orthorhombic diindium trioxide (Pnma) by r2SCAN + spin-orbit coupling -> hole-band spin splitting 0.00 meV, coefficient α of the SOC-induced valence-band spin splitting 0.00 eV Å, conduction-band spin splitting 0.00 meV, spin-splitting strength α in the conduction band 0.00 eV Å
orthorhombic CH6N2O3 (Pbcn) by r2SCAN + spin-orbit coupling -> hole-band spin splitting 0.00 meV, coefficient α of the SOC-induced valence-band spin splitting 0.00 eV Å, conduction-band spin splitting 0.00 meV, spin-splitting strength α in the conduction band 0.00 eV Å
Li2Sr2ZrS5 (C2/m) by r2SCAN + spin-orbit coupling -> hole-band spin splitting 0.00 meV, coefficient α of the SOC-induced valence-band spin splitting 0.00 eV Å, conduction-band spin splitting 0.00 meV, spin-splitting strength α in the conduction band 0.00 eV Å
monoclinic O20Sn9Ti (C2/m) by r2SCAN + spin-orbit coupling -> hole-band spin splitting 0.00 meV, coefficient α of the SOC-induced valence-band spin splitting 0.00 eV Å, conduction-band spin splitting 0.00 meV, spin-splitting strength α in the conduction band 0.00 eV Å
orthorhombic Ag2BaSe2 (Pnma) by r2SCAN + spin-orbit coupling -> hole-band spin splitting 0.00 meV, coefficient α of the SOC-induced valence-band spin splitting 0.00 eV Å, conduction-band spin splitting 0.00 meV, spin-splitting strength α in the conduction band 0.00 eV Å
orthorhombic BrClLiRb (Cmcm) by r2SCAN + spin-orbit coupling -> hole-band spin splitting 0.00 meV, coefficient α of the SOC-induced valence-band spin splitting 0.00 eV Å, conduction-band spin splitting 0.00 meV, spin-splitting strength α in the conduction band 0.00 eV Å
K3Sc(BO3)2 (P-3m1) by r2SCAN + spin-orbit coupling -> hole-band spin splitting 0.00 meV, coefficient α of the SOC-induced valence-band spin splitting 0.00 eV Å, conduction-band spin splitting 0.00 meV, spin-splitting strength α in the conduction band 0.00 eV Å
orthorhombic ordered SrBr0.5Cl1.5 (Amm2) by r2SCAN + spin-orbit coupling -> hole-band spin splitting 0.00 meV, conduction-band spin splitting 0.00 meV
hexagonal AsKZn (P63/mmc) by r2SCAN + spin-orbit coupling -> hole-band spin splitting 0.00 meV, coefficient α of the SOC-induced valence-band spin splitting 0.00 eV Å, conduction-band spin splitting 0.00 meV, spin-splitting strength α in the conduction band 0.00 eV Å
rhombohedral Na3O3SV (R3c) by r2SCAN + spin-orbit coupling -> hole-band spin splitting 0.00 meV, conduction-band spin splitting 0.00 meV
monoclinic AcRb2SbTe4 (P2/m) by r2SCAN + spin-orbit coupling -> hole-band spin splitting 0.00 meV, coefficient α of the SOC-induced valence-band spin splitting 0.00 eV Å, conduction-band spin splitting 0.00 meV, spin-splitting strength α in the conduction band 0.00 eV Å
monoclinic BaBiNO5 (Cm) by r2SCAN + spin-orbit coupling -> hole-band spin splitting 0.00 meV, conduction-band spin splitting 2 meV, spin-splitting strength α in the conduction band 0.07 eV Å
monoclinic Cl8K2Zn3 (C2/m) by r2SCAN + spin-orbit coupling -> hole-band spin splitting 0.00 meV, coefficient α of the SOC-induced valence-band spin splitting 0.00 eV Å, conduction-band spin splitting 0.00 meV, spin-splitting strength α in the conduction band 0.00 eV Å
In2GeS4 (C2/m) by r2SCAN + spin-orbit coupling -> hole-band spin splitting 0.00 meV, coefficient α of the SOC-induced valence-band spin splitting 0.00 eV Å, conduction-band spin splitting 0.00 meV, spin-splitting strength α in the conduction band 0.00 eV Å
orthorhombic FrH2P (Pmmn) by r2SCAN + spin-orbit coupling -> hole-band spin splitting 0.00 meV, coefficient α of the SOC-induced valence-band spin splitting 0.00 eV Å, conduction-band spin splitting 0.00 meV, spin-splitting strength α in the conduction band 0.00 eV Å
orthorhombic CuS2SeTlZr (Cmcm) by r2SCAN + spin-orbit coupling -> hole-band spin splitting 0.00 meV, coefficient α of the SOC-induced valence-band spin splitting 0.00 eV Å, conduction-band spin splitting 0.00 meV, spin-splitting strength α in the conduction band 0.00 eV Å
rhombohedral Mg2PaS6Sc (R3) by r2SCAN + spin-orbit coupling -> hole-band spin splitting 76 meV, conduction-band spin splitting 22 meV, spin-splitting strength α in the conduction band 0.12 eV Å
Ca3La3(BO3)5 (P63mc) by r2SCAN + spin-orbit coupling -> hole-band spin splitting 0.00 meV, conduction-band spin splitting 0.00 meV
C28H24Cd2N6O12 (P-1) by r2SCAN + spin-orbit coupling -> hole-band spin splitting 0.00 meV, coefficient α of the SOC-induced valence-band spin splitting 0.00 eV Å, conduction-band spin splitting 0.00 meV, spin-splitting strength α in the conduction band 0.00 eV Å
C12H14B2F8N2 (P21/c) by r2SCAN + spin-orbit coupling -> hole-band spin splitting 0.00 meV, coefficient α of the SOC-induced valence-band spin splitting 0.00 eV Å, conduction-band spin splitting 0.00 meV, spin-splitting strength α in the conduction band 0.00 eV Å
GeO2 (Pbcn) by r2SCAN + spin-orbit coupling -> hole-band spin splitting 0.00 meV, coefficient α of the SOC-induced valence-band spin splitting 0.00 eV Å, conduction-band spin splitting 0.00 meV, spin-splitting strength α in the conduction band 0.00 eV Å
monoclinic C2H8I2N4S2 (C2/c) by r2SCAN + spin-orbit coupling -> hole-band spin splitting 0.00 meV, coefficient α of the SOC-induced valence-band spin splitting 0.00 eV Å, conduction-band spin splitting 0.00 meV, spin-splitting strength α in the conduction band 0.00 eV Å
P2S3 (P21/c) by r2SCAN + spin-orbit coupling -> hole-band spin splitting 0.00 meV, coefficient α of the SOC-induced valence-band spin splitting 0.00 eV Å, conduction-band spin splitting 0.00 meV, spin-splitting strength α in the conduction band 0.00 eV Å
triclinic C8H14O12Zn (P-1) by r2SCAN + spin-orbit coupling -> hole-band spin splitting 0.00 meV, coefficient α of the SOC-induced valence-band spin splitting 0.00 eV Å, conduction-band spin splitting 0.00 meV, spin-splitting strength α in the conduction band 0.00 eV Å
CsScCl2F2 (P4/mmm) by r2SCAN + spin-orbit coupling -> hole-band spin splitting 0.00 meV, coefficient α of the SOC-induced valence-band spin splitting 0.00 eV Å, conduction-band spin splitting 0.00 meV, spin-splitting strength α in the conduction band 0.00 eV Å
rhombohedral Ba3BiO6Sr (R-3) by r2SCAN + spin-orbit coupling -> hole-band spin splitting 0.00 meV, coefficient α of the SOC-induced valence-band spin splitting 0.00 eV Å, conduction-band spin splitting 0.00 meV, spin-splitting strength α in the conduction band 0.00 eV Å
CsHS2O7 (P-1) by r2SCAN + spin-orbit coupling -> hole-band spin splitting 0.00 meV, coefficient α of the SOC-induced valence-band spin splitting 0.00 eV Å, conduction-band spin splitting 0.00 meV, spin-splitting strength α in the conduction band 0.00 eV Å
trigonal AsGePSi (P3m1) by r2SCAN + spin-orbit coupling -> hole-band spin splitting 0.00 meV, coefficient α of the SOC-induced valence-band spin splitting 0.08 eV Å, conduction-band spin splitting 0.00 meV, spin-splitting strength α in the conduction band 0.08 eV Å
orthorhombic InNOZn (Pca21) by r2SCAN + spin-orbit coupling -> hole-band spin splitting 0.00 meV, coefficient α of the SOC-induced valence-band spin splitting 0.09 eV Å, conduction-band spin splitting 0.00 meV
tetragonal As4CsF13 (I-4) by r2SCAN + spin-orbit coupling -> hole-band spin splitting 0.00 meV, conduction-band spin splitting 0.00 meV
orthorhombic BiFO6Ta2 (Imma) by r2SCAN + spin-orbit coupling -> hole-band spin splitting 0.00 meV, coefficient α of the SOC-induced valence-band spin splitting 0.00 eV Å, conduction-band spin splitting 0.00 meV, spin-splitting strength α in the conduction band 0.00 eV Å
monoclinic C5H5CuIN3O (C2/c) by r2SCAN + spin-orbit coupling -> hole-band spin splitting 0.00 meV, coefficient α of the SOC-induced valence-band spin splitting 0.00 eV Å, conduction-band spin splitting 0.00 meV, spin-splitting strength α in the conduction band 0.00 eV Å